monoclinic HPbOI (C2/m), sheet, number of layers: 1 by hybrid DFT (HSE06) -> theoretical energy gap 3.4 eV
CsMo3S3 (P63/m), (10-10) surface, 8.0 Å film by WC -> theoretical energy gap 0.0 eV
TiNb2C2 (C2/c), (110) surface, 13.3 Å film by DFT-PBEsol -> theoretical energy gap 0.0 eV
orthorhombic Pb₃CdS₄ (Imm2) by hybrid DFT (HSE06) -> theoretical energy gap 1.7 eV